## Ba3Fe2InO9 (P-3m1)
PBEsol+DMFT results
largest lasting moment of a d shell in the paramagnet: 3.425 μB
largest instantaneous moment of a d shell: 3.629 μB

## Pb5S2I6 (C2/m), sheet, 3 layers
vdW-DF3-opt2 results
theoretical smallest direct gap: 1.765 eV
experimental value: bulk Pb5S2I6 (C2/m): optical gap = 2.0 eV (approximate value, reflection spectra)

## rhombohedral NiAg₂Cu₄ (R3m, rhombohedral)
r2SCAN results
lattice constant a: 2.666 Å
lattice constant c: 44.67 Å
density: 9.576 g/cm³
mean distance to the nearest neighbour: 2.540 Å
shortest distance between two atoms: 2.463 Å

## monoclinic Rb₄Hg₂O (C2/m, monoclinic), (010) face, film 4.2 angstroms in thickness
r2SCAN+D3(BJ)-ATM results
density of states within about 0.2 eV of the Fermi level: 0.635 states/eV per atom

## TiNbSn4 (I4/mcm), Hf substituting for Nb, 1 in 4
MACE-MPA-0 (machine-learned potential) results
substitution energy: -0.02 eV

## tetragonal LaAuAl₃Ga₃ (P4mm, tetragonal)
r2SCAN results
density: 6.592 g/cm³
mean distance to the nearest neighbour: 2.645 Å
lattice constant a: 4.465 Å
lattice constant c: 7.910 Å
mean distance from Ga to its 5 nearest neighbours: 2.638 Å
mean distance from Al to its 5 nearest neighbours: 2.608 Å

## tetragonal Zr₄GaSi (I422, tetragonal), neutral Zr vacancy defect, relative to the pure elements, supercell of 24 atoms
PET-OMAD-S (machine-learned potential) results
formation energy: 3.28 eV

## orthorhombic zinc diphosphide (Pna2₁, orthorhombic), (100) face, film 13.8 angstroms in thickness
MACE-MPA-0 (machine-learned potential) results
surface energy: 0.58 J/m2